| crystal | case | theory | remark | log₁₀(k$_1$/s⁻¹), forward step, per site with θ = 1 for each adsorbed reactant, T = 200 °C | log₁₀(k$_1$/s⁻¹), forward step, per site with θ = 1 for each adsorbed reactant, T = 300 °C | log₁₀(k$_1$/s⁻¹), forward step, per site with θ = 1 for each adsorbed reactant, T = 400 °C |
|---|---|---|---|---|---|---|
| the reaction Cu(dmap)* + H* → Cu* + Hdmap* on Al-terminated θ-CuAl2(001) | Hdmap: 1-dimethylamino-2-propanol, dmap: 1-dimethylamino-2-propoxide | harmonic transition-state theory on rev-vdW-DF2 | this method missed its lab check on barriers; the saddle is only one stage's, and another may be higher; DFT didn't follow the whole path | -4.6 | -1.4 | 0.8 |